First-principles data

According to PBE, skutterudite CeFe4P12 has a spin magnetic moment μS on the cerium atom of 0.00 μB.
At the revPBE level, Ce6Si4S17 (P-1) shows a spin magnetic moment μS on the cerium atom of 1.01 μB.
At the optB88-vdW level, CeSn3 (Pm-3m) shows a spin magnetic moment μS on the cerium atom of 0.83 μB.
According to r2SCAN+D3, CeNi2Al3 (P6/mmm) has a spin magnetic moment μS on the cerium atom of 0.53 μB.